Computed values

## amorphous Si3N4 with 4.3 NH2 and 4.3 NH per nm², carrying the product of N-H* + Ru(cymene)(chd) → N-Ru(cymene)(chd·H)*, reaction Ru(cymene)(chd·H)* + H2 → Ru(chd·H)(H2)* + cymene (with the co-reactant's H-H bond parted), slab cell with a surface area of 1.16 nm²
optB88-vdW//r²SCAN+rVV10 results
remark: not checked against measurements; a lower path may exist; crowded by its periodic images; its edge-sharing tetrahedra may be unusually reactive; one patch of a glass that a learned potential made; the reference surface relaxed to a lower form; the saddle covers only part of the step; the slab has a lower form; the surface rearranged as it relaxed
activation energy E_a referenced to the adsorbed state: 0.92 eV
saddle-point energy relative to the isolated reactants: 0.78 eV